Within RPBE at r²SCAN's lattice, Li on Ga's site next to N on O's site in beta-Ga2O3 [C2/m] (charge +2, at a 3-fold site of O and a 4-fold site of Ga, C1 symmetry) is found to have a mean distance from N to 2 O neighbours (for the defect's N, 80-site cell, one k-point) of 1.355 Å and a bond length Li-O (the shortest at the defect, 80-site cell, one k-point) of 1.761 Å. The etch step (*Ge)(*GeH)2GeBr + HF(g) → (*Ge)(*GeH)GeBrF + *GeH2 (HF breaking the Ge-Ge chain bond) on Ge(110), with one H on each top Ge atom (1.36 nm² cell) was studied in r²SCAN+rVV10, where its change in the cell's outward dipole (at the transition state, from the surface before the step) equals -0.19 e Å, its Hirshfeld charge of the reacting F atom (at the transition state) equals -0.24 e, its Hirshfeld charge of the reacting H atom (at the transition state) equals 0.00 e and its change in the cell's outward dipole (with the products adsorbed, from the surface before the step) equals -0.13 e Å. The reaction Si2Cl6 → SiCl3* + SiCl3* (dissociative adsorption; SiCl3 = trichlorosilyl) on bare GaAs(110) surface (1.35 nm² surface cell) was studied in r²SCAN+rVV10, where its length of the new Si-As bond in the product equals 2.33 Å and its length of the new Si-Ga bond in the product equals 2.43 Å. Within harmonic transition-state theory on rev-vdW-DF2, the reaction Rh(MeCp)(chd)* → Rh(cyclo[CH2CHCHCHCHCH])(MeCp)* + H* on Rh(100) (chd: 1,3-cyclohexadiene) (remark: this method missed its lab check on barriers; an adsorbed state has a lower form, perhaps behind a barrier; a lower path, on which other bonds change too, may exist) is found to have a log10 of the forward rate constant in s⁻¹ (200 °C) of 5.0, a log10 of the forward rate constant in s⁻¹ (300 °C) of 6.3 and a log10 of the forward rate constant in s⁻¹ (400 °C) of 7.2. the aqueous-phase H2SO5 oxidation of the SiHF2-SiH3 cluster model of Si at its Si-Si bond (+3 explicit H2O, [preassociated etchant] = 1 M, stepwise oxidation) was studied in PBE0-D3(BJ)/SMD//B3LYP-D4 (remark: this method missed its lab check), where its Gibbs energy barrier at 25 °C (largest rise from the reactants or any minimum reached first) equals 58.6 kJ/mol and its log10 of the Eyring rate per bond in s⁻¹ (25 °C, 1 mol/L of preassociated etchant) equals 2.5. germanium replacing one titanium atom 4.6 Å below the C54 TiSi2(131) surface terminated by silicon and titanium (cell edges a₀ < b₀ < c₀) was studied in r²SCAN+rVV10 on rescaled rev-vdW-DF2 geometries (remark: the same calculation in rev-vdW-DF2 missed its lab check on pure metals), where its substitution energy (Ge taken from solid Ge, Ti returned to solid Ti) equals 4.36 eV. Copper atoms randomly occupying ruthenium lattice sites in ruthenium (Ru) [P6_3/mmc] (N_defects/N_sites = 12.0/100) was studied in GGA-PBEsol, where its root-mean-square displacement of the atoms from their lattice sites equals 0.03 Å and its largest principal strain against the perfect crystal at equal volume (in any cell, uncertain by up to 2 points) equals 0.4 %. SiF4 adsorbed on GaN(0001), with NH2 on three in four of the top Ga atoms and NH3 on the rest (coverage 0.95 per nm², intact) was studied in r²SCAN+rVV10 (remark: the slab has an unscreened polarization field), where its shortest nonbonded distance from adsorbate Si to surface N equals 3.14 Å and its largest change in Si-F bond length on adsorption equals 0.005 Å. Within optB88-vdW//rev-vdW-DF2, the reaction SiH2Cl2* → SiH2Cl* + Cl* on Si-terminated Mo3Si(110) precovered with 3.0 CO per nm² (1.35 nm² cell) (remark: the same calculation in rev-vdW-DF2 missed its lab check on clean surfaces' barriers; an adsorbed state may be short-lived; it may split as it lands) is found to have an activation barrier from the adsorbed reactant of 0.35 eV. Within HSE, defect complex of an oxygen vacancy and an added nitrogen atom near the a-SiO2/a-InGaZnO4 heterointerface (model 2) (0.5 Å deep in a-InGaZnO4, measured from interface 1) (remark: one site in one model; includes a wider rearrangement of the stack; a lower structure may be missing; an unsure charge correction; not checked against measurements) is found to have a passivation reaction energy (negative if exothermic) exchanging atoms with N2 molecules (Fermi level at mid-gap of amorphous InGaZnO4) of 1.40 eV and a passivation reaction energy (negative if exothermic) from NH3, releasing 3/2 H2 (Fermi level at mid-gap of amorphous InGaZnO4) of 2.51 eV. Within r²SCAN, an O atom (bonded to 1 Ga and 2 Zn; 2.40 Å from the defect) at an O vacancy holding two H (charge 0; as two H on metals; the missing O was bonded to 1 Ga and 3 Zn; nearest metals Ga at 1.6 Å, Zn at 2.1 Å, Zn at 2.2 Å, Zn at 2.7 Å and Zn at 3.4 Å) in amorphous In-Ga-Zn-O (In:Ga:Zn = 1:3:6) (remark: not checked against measurements; a learned potential made the glass; with the core hole its sign may differ) is found to have an initial-state O 1s binding-energy shift (relative to its element's mean in the defect-free film) of -0.45 eV and an initial-state O 1s binding-energy shift (relative to the same atom without the defect) of -0.10 eV. Within GGA-PBEsol, zinc blende ZnO with Na on 25% of the cation sites and Sc on 25% of the cation sites (stress-free, one quasi-random Zn24Na12Sc12O48 cell) (remark: not checked against measurements) is found to have an energy relative to the rock salt phase of 166.3 meV per formula unit. Within harmonic transition-state theory on optB88-vdW//rev-vdW-DF2, the reaction Ni(tmeda)Cl2* → Ni(CH3N(CH2)CH2CH2N(CH3)CH3)Cl2* + H* on Al/Ni-terminated NiAl(110) precovered with 3.0 CH3CH(CH2)CH3 per nm² (1.64 nm² cell, tmeda: tetramethylethylenediamine) (remark: the same calculation in rev-vdW-DF2 missed its lab check on clean surfaces' barriers; the barrier may be far too high, as the path may not begin at the reactant's lowest pose; the barrier may be too low, as DFT didn't follow the whole path; may be too fast, as any rise to the separated fragments isn't counted) is found to have a log10 of the forward rate constant in s⁻¹ (200 °C) of -7.5, a log10 of the forward rate constant in s⁻¹ (300 °C) of -4.1, a log10 of the forward rate constant in s⁻¹ (400 °C) of -1.8 and a log10 of the reaction probability per collision from the gas (300 °C, if the layer doesn't block it) of -7.4. Within RPBE//r²SCAN+rVV10, the reaction O-H* + ScCp3 → O-Sc(C5H5)2* + CpH (first ligand exchange) on α-cristobalite SiO2(101) surface with 4.9 single silanol groups/nm² (1.63 nm² supercell) (remark: not checked against measurements; a ligand has slipped in that state) is found to have an adsorption energy before reaction (negative if bound) of 0.40 eV. the protonolysis reaction Nb(CH3)3Cl2(g) + CH3OH(g) → Nb(CH3O)(CH3)3Cl(g) + HCl(g) was studied in ωB97X-D3(BJ), where its Nb-O distance (new bond in the first product) equals 1.84 Å, its Nb-O Mayer bond order (new bond in the first product) equals 1.04, its Hirshfeld charge on the Nb in the first product equals 0.82 e, its H-Cl distance (new bond in the second product) equals 1.28 Å and its H-Cl Mayer bond order (new bond in the second product) equals 0.99. Within r²SCAN, an Ir-on-Ti substitution (IrTi) in dititanium nitride (Ti2N) [P4_2/mnm] (remark: not checked against measurements) is found to have a solution energy (against bulk Ir and bulk Ti) of 2.34 eV. Within r²SCAN ΔSCF on r²SCAN+rVV10 geometries, a surface O atom (bonded to H and Zn, and to Al of the adsorbate; donating an H bond to O; 0.6 Å above the adsorbate-free surface's top heavy atom; one of 2 alike) beside reacted AlCl3 (split into AlCl2 (on O and Zn) and Cl (on Zn)) on ZnO(0001) (wurtzite, hydroxylated, 5.6 bridging OH/nm²) (adsorption density 0.92 nm⁻²) (remark: its lab check passed, but had no case like this; the slab has an unscreened polarization field; the slab's own field lowers the top's lines by roughly 0.2 eV against the substrate's; other products may be lower) is found to have a core-level O 1s binding energy (from the vacuum level of the adsorbate-free surface, calibrated to one measured line) of 534.97 eV, a core-level O 1s binding-energy shift (relative to the substrate's own line) of 1.69 eV and an initial-state part of the O 1s shift (relative to the substrate's own line) of 0.28 eV. Within HSE, a near-interface V_Si at SiO2/relaxed Si0.5Ge0.5(001) (1.8 Å into the Si0.5Ge0.5 from interface 2, at a site bonded to 1 Ge + 1 O + 2 Si, Fermi level at the VBM of Si0.5Ge0.5, against Si) (remark: one site in one model; the defect moves or rebonds away from this site; includes a wider rearrangement of the stack; not checked against measurements) is found to have a formation energy (charge +1) of 2.74 eV. a single Cu adatom at an A step (with a square microfacet) of Hf(0001) was studied in transition-state theory on PBEsol (remark: the same calculation in r2SCAN+rVV10 missed its lab check on barriers; the prefactor is assumed, and may be tenfold off), where its rate per path of descending the step by exchange (25 °C) equals 0.14 s⁻¹, its rate per path of descending the step by exchange (100 °C) equals 62 s⁻¹, its rate per path of descending the step by exchange (250 °C) equals 63000 s⁻¹ and its rate per path of descending the step by exchange (400 °C) equals 3e+06 s⁻¹. hydrogen interstitial (H_i) in amorphous In-W oxide with In:W = 5:1 (mean of the samples) was studied in HISS (remark: a learned potential made the glass; the activation energy is too high, to judge by measurements on In-Ga-Zn oxides), where its long-range migration barrier from the deepest site (charge +1) equals 1.50 eV. An O atom (bonded to 2 Ga and 2 Zn; 3.65 Å from the defect) at interstitial H (charge +1; as a hydroxyl; nearest metals Ga at 2.4 Å, Ga at 2.5 Å, Zn at 2.5 Å, Ga at 2.6 Å and Ga at 3.4 Å) in amorphous oxide of Ga and Zn in the atomic ratio 2:1 was studied in LAK on r²SCAN geometries (remark: such values missed their lab check; a learned potential made the glass; includes a lasting rearrangement of the glass), where its quadrupole coupling C_Q of ¹⁷O equals 2.46 MHz. Within LAK on r²SCAN geometries, an O atom (bonded to 4 Zn; 3.76 Å from the defect) at an O vacancy holding two H (charge 0; as two H on metals; the missing O was bonded to 1 In and 3 Zn; nearest metals Zn at 1.8 Å, In at 1.8 Å, Zn at 2.2 Å, Zn at 2.7 Å and In at 3.2 Å) in amorphous oxide of In and Zn in the atomic ratio 1:2 (remark: such values missed their lab check; a learned potential made the glass) is found to have a quadrupole coupling C_Q of ¹⁷O of 1.54 MHz. Within HSE06 ΔSCF on r²SCAN+rVV10 geometries, a C atom (in C2H5Al; bonded to 3 H and C) of the adsorbed product of the step O-H* + O-AlEt2* → (O)2AlEt* + C2H6 (earlier: AlEt3 monomer binds at O-H and loses Et as C2H6) on hydroxylated hexagonal La2O3(0001) surface at a coverage of 10.0 OH nm⁻² (adsorption density 0.83 nm⁻²) (remark: not checked against measurements; one of several forms of this termination; the surface is metastable, as it has a lower form; the product may have lower forms; a little less sure, as it converged slowly) is found to have a core-level C 1s binding-energy shift (relative to C bonded to 3 H and C in gaseous AlEt3) of -1.70 eV. Within r²SCAN, an O atom (bonded to 3 Ga; 3.98 Å from the defect) at interstitial H (charge -1; as H on metal; nearest metals Ga at 1.5 Å, Ga at 1.7 Å, Ga at 2.9 Å, In at 3.0 Å and In at 3.3 Å) in amorphous In-Ga oxide (In:Ga = 1:1) (remark: such values missed their lab check; a learned potential made the glass; usually not the lowest form at this charge) is found to have a quadrupole coupling C_Q of ¹⁷O of 4.57 MHz and a field-gradient asymmetry η of 0.56. Within ωB97M-V/SMD//B3LYP-D4, the aqueous cleavage of the Si-Si bond of SiHF-Si on an edge of a ten-atom cage cut from silicon and capped with H, as on a (100) face (a cluster model of silicon) by water (helped by H3PO4) (3 further explicit waters, etchant at 1 mol/L, associative path) (remark: this method missed its lab check) is found to have a gas-phase electronic part of the Gibbs energy barrier at 25 °C of 65.4 kJ/mol, a continuum solvation part of the Gibbs energy barrier at 25 °C of -23.9 kJ/mol, a zero-point part of the Gibbs energy barrier at 25 °C of -10.0 kJ/mol, a thermal enthalpy part of the Gibbs energy barrier at 25 °C of -1.8 kJ/mol and an entropic (-TΔS) part of the Gibbs energy barrier at 25 °C of 61.0 kJ/mol. An O atom (bonded to 2 In and 2 Zn at 2.00 to 2.17 Å) in amorphous oxide of In and Zn in the atomic ratio 1:1 (non-defective cell, melt-quench realization 7) was studied in r²SCAN (remark: such values missed their lab check; a learned potential made the glass), where its quadrupole coupling C_Q of ¹⁷O equals -2.48 MHz and its field-gradient asymmetry η equals 0.77. a freestanding HfO2 membrane with (111) faces and 6 cation layers, derived from the polar oIII polymorph (Pca2_1) (polar axis c, with 1 × (OH⁻ added on the positive face and H⁺ added on the negative face), doped with 1 Si for Hf per 45 Å² cell, dopants in the outermost cation layer at the polarization's positive face) was studied in one-shot HSE06 on r²SCAN+rVV10 orbitals and geometries (remark: not checked against measurements), where its solution energy (taking up α-cristobalite and giving off monoclinic HfO2) equals 0.967 eV per Si. Within PBEsol on r²SCAN geometries, vacancy-assisted K migration in osmium (Os) [P6_3/mmc] (Os-site substitutional–vacancy pair, vacancy also on the Os site) (remark: not checked against measurements) is found to have a migration barrier (within the (001) plane) of 3.46 eV, a upper bound on the migration barrier (in all three dimensions) of 3.61 eV, a top of the highest hop in which the guest moves (above the lowest guest-vacancy pair) of 3.46 eV and a solute-vacancy binding energy (positive if they attract) of 1.72 eV. a free-standing fluorite (Fm-3m) CeO2(111) slab with 5 cation layers (3 NH3(ads) per side per cell, cell area 51 Å²) was studied in r²SCAN+rVV10 (remark: not checked against measurements; some molecules are loosely bound and turn easily; sensitive to the arrangement of H; the k-mesh can miss a band edge), where its ionisation energy (mean of both faces) equals 5.14 eV, its electron affinity (mean of both faces) equals 3.02 eV and its computed band gap (counting any surface states) equals 2.12 eV. the [Ce(C2H3O2)2(H2O)6]²⁺ complex in water (bicapped square antiprismatic, singlet, ligand bound by 4 carboxyl O; ligand, in any protonation state: acetate) was studied in ωB97M-V/SMD//B3LYP-D4 with no outer waters, where its intrinsic atomic orbital charge on Ce equals 1.40 e, its mean intrinsic atomic orbital charge per acetate ligand equals -0.35 e, its mean intrinsic atomic orbital charge per water ligand equals 0.22 e and its intrinsic atomic orbital charge on the most positive H equals 0.437 e. Within r²SCAN on HSE06 geometries, a Sr-on-Hf substitution paired with a Ta-on-Hf substitution (SrHf–TaHf) in ordered Hf0.5Zr0.5O2 [Pc] (polar orthorhombic phase, Hf and Zr in alternate (001) planes, charge -2, spin 1/2, about C1 symmetry, nucleus: O with 2 Zr at 2.09 to 2.12 Å, 1 Ta at 2.14 Å and 1 Sr at 2.33 Å, 2.14 Å from the atom with the most spin) (remark: in a test radical the isotropic part was over 25% off the all-electron value) is found to have an isotropic ¹⁷O hyperfine coupling a of -1.94 MHz and an axial ¹⁷O hyperfine coupling b (A∥ = a + 2b) of -3.39 MHz. the reaction cyclo[CCCH2CHCHCHCHCH]* → cyclo[CCCH2CCHCHCHCH]* + H* on Al/Cu-terminated θ-CuAl2(101) was studied in harmonic transition-state theory on r²SCAN+rVV10//rev-vdW-DF2 (remark: the same calculation in rev-vdW-DF2 missed its lab check on barriers), where its log10 of the forward rate constant in s⁻¹ (200 °C) equals -3.5, its log10 of the forward rate constant in s⁻¹ (300 °C) equals -0.5, its log10 of the forward rate constant in s⁻¹ (400 °C) equals 1.6 and its log10 of the backward rate constant in s⁻¹ (300 °C, per site at unit coverages) equals 4.6.